{"compound": "Cs4PdGa5", "space_group": "No. 107", "method": "r2SCAN", "theoretical density [g/cm^3]": 5.12, "E_hull (compound itself excluded from the hull) [meV atom⁻¹]": 120, "cohesive energy (E_coh) [eV per atom]": 2.27, "DOS at the Fermi level [per eV per atom]": 0.58}
{"compound": "NaTl4", "space_group": "I4/mmm", "method": "r2SCAN", "theoretical density [g/cm^3]": 8.45, "cohesive energy (E_coh) [eV per atom]": 1.86, "DOS at the Fermi level [per eV per atom]": 0.432}